| Formula | Space group | Case | Functional | Remark | Result |
|---|---|---|---|---|---|
| low-density amorphous structure of InGaZnO4 at 5.53 grams per cubic centimetre | - | Ga atom (bonded to 5 O; 2.78 Å from the defect) at interstitial H (charge -1; as a hydroxyl; nearest metals Ga at 2.2 Å, Zn at 2.4 Å, In at 2.7 Å, Ga at 2.8 Å and Zn at 2.9 Å) | HSE06 on r2SCAN geometries | such values missed their lab check; a learned potential made the glass; metals trap two of the electrons, and in HSE06 such forms are almost never as stable as charge +1; includes a lasting rearrangement of the glass | quadrupole coupling C_Q of ⁷¹Ga -6.8 MHz |
| transition state in the aqueous cleavage of the Si-N bond of SiH-NH at a corner of the cage Si4(NH)6, whose other corners bear H (a cluster model of silicon nitride) by H3PO4 | - | 3 further explicit waters, etchant at 1 mol/L, direct path with no adduct; at this point: Si-O forms, Si-N breaks and 3 H transfers | B3LYP-D4/C-PCM | - | Si-N distance (bond to the leaving group) 2.110 Å; magnitude of the imaginary frequency 583 cm-1; Si-O distance (forming bond) 1.895 Å; angle between the forming bond and the bond to the leaving group 168 degrees |
| dissociation of adsorbed SiI2 into adsorbed SiI and adsorbed I on the Ru/Si-terminated (110) surface of CsCl-type RuSi | - | - | RPBE//rev-vdW-DF2 | the top lies below the separated reactants or products | activation barrier from the adsorbed reactant -0.29 eV; energy of the transition state relative to the gas-phase reactant -1.74 eV |
| amorphous Al2O3 with 7.2 OH per nm² | - | reaction Mo(CO)6 → Mo(CO)5* + CO at a full inhibitor layer of iodoethane (bound by EtI + H* → C2H5* + HI; 4.5 per nm²), 1.11 nm² cell, gas at 10 Pa | transition-state theory on ωB97M-V//r2SCAN+rVV10 | not checked against measurements; no saddle was found; one patch of a glass that a learned potential made; the products lie above the transition state; the slab has a lower form; with estimated vibrations | log10 of the net rate per site in s⁻¹, ignoring competing reactions (150 °C) -14.8; log10 of the net rate per site in s⁻¹, ignoring competing reactions (250 °C) -12.0; log10 of the net rate per site in s⁻¹, ignoring competing reactions (350 °C) -10.0 |
| gaseous TaO⁺ | - | triplet, cation of: tantalum monoxide | B2GP-PLYP-D3(BJ)//ωB97X-D3(BJ) | the singlet is spin-contaminated, so the true gap is probably about twice this | electronic energy of the singlet relative to the triplet 0.16 eV |
| clean W(110) | - | reaction Mo(CO)6 → Mo(CO)5* + CO* at a full inhibitor layer of benzaldehyde (bound by benzaldehyde → C7H5O* + ½ H2; 2.0 per nm²), in-plane cell area 1.48 nm², pressure of the gas 10 Pa | transition-state theory on r2SCAN+rVV10 | not checked against measurements; from a constrained structure, not a true saddle; with estimated vibrations | log10 of the net rate per site in s⁻¹, ignoring competing reactions (150 °C) -3.8; log10 of the net rate per site in s⁻¹, ignoring competing reactions (250 °C) -3.6; log10 of the net rate per site in s⁻¹, ignoring competing reactions (350 °C) -3.4 |
| interstitial oxygen near the interface between amorphous Al2O3 and the underlying amorphous InGaZnO4 | - | amorphous InGaZnO4 layer, 0.5 Å away from interface 1, bonded to 1 oxygen when the charge is +2, and to 2 gallium and 1 zinc when it is -2 | r2SCAN | one site in one model; the glass itself may hold the carrier; includes a wider rearrangement of the stack; the defect moves or rebonds away from this site; not converged with the cell's size; the same calculation in HSE06 missed its lab check | transition level above valence band of amorphous InGaZnO4 (0/-2) 0.46 eV |
| wurtzite gallium(III) nitride | P6_3mc, no. 186 | In_Ga-Va_N associate, charge +1, atom: In with 3 N at 2.15 to 2.16 Å, part of the defect | HSE06 ΔSCF on r2SCAN geometries | such values missed their lab check, which had only other elements | core-level In 3d binding-energy shift (relative to In on Ga's site at charge 0) 0.57 eV |
| gaseous NO | - | name: nitric oxide | CCSD(T)//ωB97X-D3(BJ) | not checked against measurements | vertical ionization energy 9.54 eV; adiabatic ionization energy 9.21 eV; anion vertical detachment energy 0.36 eV |
| Ge at the coincidence interface of Cu(111) with Ru(0001) | - | one solute atom per 0.72 nm², matched at 13:12 surface cells, rotated by 16.1°, Ru strained by -2.7% and -2.7% | RPBE | the same calculation in r2SCAN missed its lab check; an idealized interface, with no sites tried inside the Ru; the conductor would break within itself first | Rice-Wang change in the work of separation per solute atom (negative if embrittling) (solute on the Cu fracture surface) -0.19 eV |
| the reaction CH3NCH2* → CH3N* + CH2* on Si-terminated CoSi2(111) | - | - | optB88-vdW//rev-vdW-DF2 | not checked against measurements | reaction energy (each species adsorbed separately) 0.26 eV |
| 180° domain wall parallel to (10-10) in Al0.667Mg0.167Ti0.167N (wurtzite, P6_3mc) | - | IDB*-type inversion domain wall (zigzag), one random occupation of a 216-site cell | LDA on r2SCAN+rVV10 geometries | not checked against measurements | wall energy 192 mJ/m²; mean barrier for the wall to move one step, held flat 356 mJ/m² |
| diamond cubic elemental silicon | - | Au_i defect, charge state +1 | PBEsol | from a small supercell, whose images affect the defect strongly | distance from Au to Si (the 6 nearest Si) 2.44 Å |
| Na2CdSn | P63/mmc | r2SCAN structure | LAK + Boltzmann transport with a constant relaxation time | the same calculation in r2SCAN missed its lab check on Hall coefficients for a constant mean free path; its Fermi surface is small, so slight doping could change this greatly; so anisotropic that a polycrystal's value can lie far from the mean | ordinary weak-field Hall coefficient at 295 K (negative if electron-like) (field along a) -592 ×10⁻¹⁰ m³/C; ordinary weak-field Hall coefficient at 295 K (negative if electron-like) (field along c) 633 ×10⁻¹⁰ m³/C; ordinary weak-field Hall coefficient at 295 K (negative if electron-like) (averaged over directions) -184 ×10⁻¹⁰ m³/C |
| amorphous ternary oxide containing indium and zinc in a mole ratio of 1 to 3 | - | O atom (neighbours Zn at 1.95 Å (which has 4 O), Zn at 1.99 Å (4 O), Zn at 2.00 Å (4 O), Zn at 2.02 Å (4 O); 2.69 Å from the defect) at interstitial H (charge 0; as H on metal; nearest metals Zn at 1.7 Å, Zn at 2.1 Å, Zn at 2.5 Å, Zn at 2.8 Å and Zn at 3.1 Å) | r2SCAN | a learned potential made the glass; the structure isn't a minimum in HSE06; this form is never the stable one in HSE06 | isotropic ¹⁷O hyperfine coupling -22.0 MHz; principal ¹⁷O hyperfine value (smallest in size) -7.5 MHz; principal ¹⁷O hyperfine value (middle in size) -7.6 MHz; principal ¹⁷O hyperfine value (largest in size) -50.9 MHz |
| gaseous GeF2Br | - | name: bromodifluorogermyl radical | ωB97M-V without VV10//ωB97X-D3(BJ) | not checked against measurements | mean static electronic polarizability 7.86 Å³ |
| In3AlAs4 | P-43m | P on Al's site, an ordered alloy | DD-RSH-CAM | - | highest stable charge 2 e; lowest stable charge 0.00 e |
| gas-phase ion-pair formation e⁻ + Ir(hfac)(cod) → Ir(hfac)⁻ + cod⁺ + e⁻ | - | cod: 1,5-cyclooctadiene, hfac: hexafluoroacetylacetonato | B2GP-PLYP-D3(BJ)//ωB97X-D3(BJ) | not checked against measurements; the double hybrid and the other functionals disagree | thermochemical threshold energy at 0 K 12.56 eV |
| clean Cu(111) | - | reaction Hf(OtBu)4 → Hf(OtBu)3* + OtBu* (Hf(OtBu)4 = tetrakis(tert-butoxo)hafnium), in-plane cell area 1.48 nm², pressure of the gas 10 Pa | transition-state theory on optB88-vdW//r2SCAN+rVV10 | r2SCAN+rVV10 missed its lab check on sticking probabilities; crowded by its periodic images | Arrhenius activation energy of the reaction from the adsorbed state (250 °C) 0.53 eV; log10 of the rate constant of the reaction from the adsorbed state in s⁻¹ (250 °C) 8.7; log10 of the reverse rate constant in s⁻¹ (250 °C) 3.1; log10 of the forward rate per site in s⁻¹, ignoring the reverse reaction (250 °C) 3.0 |
| bare Ru(0001) | - | Si atom (bonded to 3 Cl and Si; one of 2 alike) of intact adsorbed Si2Cl6, coverage 0.99 per nm² | r2SCAN on r2SCAN+rVV10 geometries | at best metastable, as a reacted form is lower | Bader charge of Si (ground state) 2.25 e; Bader charge of Si (with the core hole, counting its charge) 1.22 e; adsorbate's gain of Bader electrons with the core hole (which overstates the charge transfer) 0.83; range of the initial-state Si 2p3/2 shifts over the like atoms (highest less lowest) 0.07 eV |
| ordered inverse spinel dizinc stannate | P4_122, no. 91 | Pb_Zn defect, substitutional on Wyckoff letter c (multiplicity 4), oxygen coordination number 4, mean neighbour distance 1.99 Å | DD-RSH-CAM | - | distance from the Pb atom to its nearest neighbour, O (charge +2) 2.02 Å; displacement of the Pb atom from the lattice site (charge +2) 0.02 Å; distance from the Pb atom to its nearest neighbour, O (charge +1) 2.14 Å; displacement of the Pb atom from the lattice site (charge +1) 0.04 Å; distance from the Pb atom to its nearest neighbour, O (charge 0) 2.24 Å; displacement of the Pb atom from the lattice site (charge 0) 0.04 Å |
| gas-phase dissociation SiH3(OiPr) → SiH3 + OiPr | - | - | ωB97M-V//ωB97X-D3(BJ) | not checked against measurements | bond dissociation energy at 0 K 4.75 eV |
| *HCN → *CH + *N on RuAl(100) (Al-terminated) | - | - | harmonic transition-state theory on rev-vdW-DF2 | this method missed its lab check on barriers | log10 of the forward rate constant in s⁻¹ (200 °C) -3.2; log10 of the forward rate constant in s⁻¹ (300 °C) -0.2; log10 of the forward rate constant in s⁻¹ (400 °C) 1.9; log10 of the backward rate constant in s⁻¹ (300 °C, per site at unit coverages) 1.5; log10 of the reaction probability per collision from the gas (300 °C) -4.4 |
| hydroxylated monoclinic HfO2(-111) surface (2.3 terminal OH/nm², 2.3 bridging OH/nm²) | - | F atom (in C2F3O2; bonded to C; one of 3 alike) of the adsorbed product of the step OH* + CF3COOH → O2CCF3* + H2O, coverage = 0.76/nm2 | r2SCAN ΔSCF on r2SCAN+rVV10 geometries | its lab check passed, but had no case like this; the product may have lower forms | core-level F 1s binding energy (from the vacuum level of the adsorbate-free surface, calibrated to one measured line) 693.46 eV |
| hydroxylated α-quartz SiO2(0001) (9.7 geminal silanols/nm²) | - | etch step (*O)2SiF2 + H2O(g) + H2O(g) → (*O)SiF2(OH) + *OH + H2O(g) (H2O breaking the Si-O back bond, with a second H2O as the proton's relay), 1.44 nm² surface cell | HSE06-D3(BJ)//r2SCAN+rVV10 | not checked against measurements | co-adsorption energy of both molecules before reaction (negative if bound) -1.17 eV; reaction energy (from the separated reactants to the separated products) 0.09 eV; reaction energy (from the separated reactants to the separated products, at the best site found) -0.33 eV; reaction energy (from the separated reactants to the adsorbed products, before desorption) -0.50 eV |
| hexagonal magnesium diboride | - | geometry optimized at the r²SCAN level | r2SCAN | - | ballistic conductance per area (across the (0001) plane) 0.685 ×10¹⁵ S/m²; ballistic conductance per area (across the (10-10) plane) 0.837 ×10¹⁵ S/m²; ballistic conductance per area (across the (11-20) plane) 0.840 ×10¹⁵ S/m²; ballistic conductance per area (across the (10-11) plane) 0.803 ×10¹⁵ S/m² |
| TaBr⁻ + O dissociation channel of electron attachment to an isolated TaOBr molecule | - | - | ωB97M-V//ωB97X-D3(BJ) | not checked against measurements; a ground state's spin is unsure | thermochemical threshold energy at 0 K 6.45 eV |
| SiClOH* → OH* + SiCl* on hex. MoSi2(10-11) (Si-term.) | - | - | RPBE//rev-vdW-DF2 | not checked against measurements | reaction energy (each species adsorbed separately) -0.22 eV |
| gaseous AlFBr | - | name: bromofluoroaluminium | CCSD(T)//ωB97X-D3(BJ) | - | adiabatic ionization energy 8.01 eV |
| gas-phase dissociative ionization e⁻ + Hf(NEtMe)3 → Hf(NEtMe)2 + NEtMe⁺ (rearranged) + 2 e⁻ | - | - | PBE0-D3(BJ)//ωB97X-D3(BJ) | not checked against measurements | thermochemical threshold energy at 0 K 9.16 eV |
| HfO2/Si(001) | - | O atom (bonded to 2 Si at 1.66 to 1.67 Å with an angle of 141°; 0.1 Å into the amorphous HfO2 from the interface) in a stack | HSE06 | one small model of the interface | intrinsic-atomic-orbital (IAO) charge of O (ground state) -0.89 e |
| gas-phase dissociative electron attachment e⁻ + SiH2=NH → SiH2 + NH⁻ | - | parent molecule: silanimine | PBE0-D3(BJ)//ωB97X-D3(BJ) | not checked against measurements | thermochemical threshold energy at 0 K 4.36 eV |